isolated Cu adatom on an (100)-oriented fcc Cu surface, ideal cut by RPBE (remark: not checked against measurements) → E_form vs. bulk 0.55 eV
Ru(cyclo[CCHCHCHCHCH])(chd) adsorbed on Ru(0001) precovered with 2.5 CN per nm², 1.59 nm² cell, chd: 1,3-cyclohexadiene by optB88-vdW//rev-vdW-DF2 (remark: the same calculation in rev-vdW-DF2 missed its lab check on clean surfaces) → formation energy relative to Ru(s), CH4(g) and H2(g) 9.49 eV, change in adsorption energy relative to the clean surface (positive = weaker binding) -0.71 eV
substitutional N at the O site in a-InGaZnO with In:Ga:Zn = 2:1:2, at an O site originally bonded to Ga at 1.94 Å, Zn at 1.98 Å, Zn at 1.99 Å, In at 2.22 Å, Fermi level at the conduction band minimum, against ½N2 and ½O2 by DD-PBE0 (remark: a learned potential made the glass; not checked against measurements, and a related check on crystals missed; one site in one model) → E_f (q = -1) 3.68 eV
H interstitial near the o-Hf0.5Zr0.5O2(100)/a-SiO2 interface, 4.1 Å into the orthorhombic Hf0.5Zr0.5O2 from interface 2, bonded to 1 O at charge +1, bonded to 1 Hf + 2 Zr at charge -1, Fermi level at the VBM of orthorhombic Hf0.5Zr0.5O2, against H2 molecules by r²SCAN (remark: one site in one model; its depth differs with its charge; not checked against measurements) → E_f (q = +1) -2.44 eV
adsorbed NH on Co/Si-terminated CoSi2(110) by optB88-vdW//rev-vdW-DF2 (remark: the same calculation in rev-vdW-DF2 missed its lab check) → reaction energy of formation from gaseous NH3 and gaseous H2 -0.75 eV
O2 molecule at an interstitial site in amorphous InGaZnO with an In:Ga:Zn ratio of 3:2:1, at a site beside a void where it rests at charge 0 as a triplet O2 molecule, with O bonded to In at 2.50 Å, and O bonded to no metal, Fermi level at the conduction band minimum, against O2 gas by HISS (remark: a learned potential made the glass; not checked against measurements, and a related check on crystals missed; without dispersion; one site in one model) → E_f (q = 0) 1.68 eV, E_f (q = -1) 0.08 eV, E_f (q = -2) -0.83 eV
MoO2(CH3C(O)CHC(CH2)O)(acac) adsorbed on Mo(111), acac: acetylacetonate by RPBE//rev-vdW-DF2 (remark: the same calculation in rev-vdW-DF2 missed its lab check) → formation energy w.r.t. Mo(s) + CH4(g) + H2O(g) + H2(g) 8.65 eV
peroxide O-O bond arising from self-trapping of holes (net charge +2) in amorphous In-Ga-Zn-O with [In]:[Ga]:[Zn] = 5:1:6, on atoms within a few Å of an O site at the top of the valence band, originally bonded to Zn at 1.99 Å, Zn at 2.01 Å, In at 2.10 Å, Zn at 2.17 Å, Fermi level at the conduction band minimum, against the perfect film by DD-PBE0 (remark: a learned potential made the glass; not checked against measurements, and a related check on crystals missed; one site in one model) → E_f (q = +2) 3.92 eV